DFT results

r2SCAN predicts that a neutral missing iodine atom in CsCl-type thallous iodide (32 atoms/cell) has an avg. 1NN radial relaxation around the defect (+ outward, − inward) of 0.149 Å and a largest host-atom relaxation distance of 0.176 Å.
PBEsol gives a neutral nickel antisite on the cobalt site in CoNiSi$_4$ in P4/mmm (24 atoms/cell) an avg. 1NN radial relaxation around the defect (+ outward, − inward) of 0.028 Å and a largest host-atom relaxation distance of 0.028 Å.
PBE+D3(BJ) gives a neutral missing sulfur atom (next to 3 Mo) in WMoS$_4$ in P$\bar{6}$m2 (24 atoms/cell) an avg. 1NN radial relaxation around the defect (+ outward, − inward) of -0.026 Å and a largest host-atom relaxation distance of 0.038 Å.
PBE gives a neutral Te vacancy (next to 1 Ag and 3 In) in AgInTe2 in R3m (28-atom cell) an avg. 1NN radial relaxation around the defect (+ outward, − inward) of -0.268 Å and a largest host-atom relaxation distance of 0.528 Å.
r2SCAN predicts that a neutral missing zinc atom in BaZnAsF in P4/nmm (32 atoms/cell) has an avg. 1NN radial relaxation around the defect (+ outward, − inward) of -0.006 Å and a largest host-atom relaxation distance of 0.095 Å.
PBE predicts that a neutral missing nitrogen atom (site 6 of 8) in GaAl$_3$N$_4$ in Cm (32 atoms/cell) has an avg. 1NN radial relaxation around the defect (+ outward, − inward) of -0.040 Å and a largest host-atom relaxation distance of 0.123 Å.
PBE+D3(BJ) predicts that a neutral v_W center in S4 V1 W1 in P-6m2, hexagonal (24-atom supercell) has an avg. 1NN radial relaxation around the defect (+ outward, − inward) of 0.002 Å and a largest host-atom relaxation distance of 0.066 Å.
rVV10 predicts that a neutral sulfur antisite on the nickel site in nickel thiophosphate in C2/m (30 atoms/cell) has an avg. 1NN radial relaxation around the defect (+ outward, − inward) of 0.208 Å and a largest host-atom relaxation distance of 0.574 Å.
PBEsol predicts that a neutral missing oxygen atom in cassiterite (stannic oxide) (24 atoms/cell) has an avg. 1NN radial relaxation around the defect (+ outward, − inward) of -0.061 Å and a largest host-atom relaxation distance of 0.076 Å.
LDA predicts that a neutral missing cobalt atom in Co$_2$AlPb$_2$ in P$\bar{3}$m1 (30 atoms/cell) has an avg. 1NN radial relaxation around the defect (+ outward, − inward) of 0.013 Å and a largest host-atom relaxation distance of 0.141 Å.
PBE+D3(BJ) predicts that a neutral selenium antisite on the sulfur site (site 4 of 5) in W$_4$MoS$_5$Se$_5$ in Cm (30 atoms/cell) has an avg. 1NN radial relaxation around the defect (+ outward, − inward) of 0.008 Å and a largest host-atom relaxation distance of 0.049 Å.
r2SCAN predicts that a neutral missing gallium atom (site 3 of 3) in InGa$_3$N$_4$ in P3m1 (32 atoms/cell) has an avg. 1NN radial relaxation around the defect (+ outward, − inward) of 0.225 Å and a largest host-atom relaxation distance of 0.225 Å.